Simulation summary

## Ag1 Cu2 Sb4 (R-3m)
DFT-PBEsol results
arithmetic mean of the Voigt and Reuss shear moduli: 11.41 GPa
Hill Young's modulus E_H: 32.64 GPa
C11: 97.77 GPa
C12: 69.37 GPa
C13: 72.95 GPa
C33: 84.04 GPa

## Ba1 O3 Sb1 (C2/m)
SevenNet-l3i5 (machine-learned potential) results
remark: doubtful: the cell is unstable against strain in DFT
arithmetic mean of the Voigt and Reuss shear moduli: 38.68 GPa
Hill Young's modulus E_H: 104.5 GPa
ν (Hill average): 0.351
v_L (polycrystal): 5.106 km/s
v_t (polycrystal): 2.446 km/s
θ_D from elastic constants: 326.5 K

## Nb2V2Cr6CoNi (P2/m)
MACE-MPA-0 (machine-learned potential) results
arithmetic mean of the Voigt and Reuss shear moduli: 71.25 GPa
Hill Young's modulus E_H: 189.7 GPa
ν (Hill average): 0.331
v_L (polycrystal): 6.079 km/s
v_t (polycrystal): 3.055 km/s
θ_D from elastic constants: 433.8 K

## Ga2 Mn5 Si1 (I4/mmm)
PET-OMat-S (machine-learned potential) results
arithmetic mean of the Voigt and Reuss shear moduli: 82.78 GPa
Hill Young's modulus E_H: 207.5 GPa
ν (Hill average): 0.253
v_L (polycrystal): 5.805 km/s
v_t (polycrystal): 3.337 km/s
θ_D from elastic constants: 477.4 K